First-principles data

HSE06 predicts that triclinic Be2Al2Si2P5N (space group P1) (ε_[100] = -1.2%, uniaxial) has a calculated smallest direct gap of 1.743 eV.
MACE-MPA-0 (machine-learned potential) predicts that Cd9InSb2 (space group P-3m1) (remark: without LO-TO splitting) has a highest zone-center phonon frequency of 126 cm-1.